With ωB97M-V/SMD//B3LYP-D4, we obtain for the cleavage of the Hf–O bond by H3PO4 in water for the Hf(OH)3-OHf(OH)3 cluster model of HfO2 (6 additional explicit waters, etchant concentration 1 mol/L, via initial coordination of the entering group to the metal) (remark: this method missed its lab check; no saddle was found, so a constrained structure stands in for it; includes the metal's uptake of water; the metal may hold too few waters; forms with a further bridge, which can be much lower, were left out) an electronic energy of the second transition state relative to the separated reactants (Hf-O breaks) of -216.8 kJ/mol.
Calculations on the aqueous cleavage of the Hf-N bond of Hf(NH2)3-NHHf(NH2)3 (a cluster model of a nitrogen-rich nitride of Hf) by HF2⁻ (3 further explicit waters, etchant at 1 mol/L, a path on which the metal first binds the new group) with ωB97M-V/SMD//B3LYP-D4 (remark: this method missed its lab check; includes the metal's uptake of water; the metal may hold too few waters; forms with a further bridge, which can be much lower, were left out) yield an electronic energy of the second transition state relative to the separated reactants (H transfer) of -500.6 kJ/mol and an electronic energy of the third transition state relative to the separated reactants (Hf-F forms) of -498.2 kJ/mol.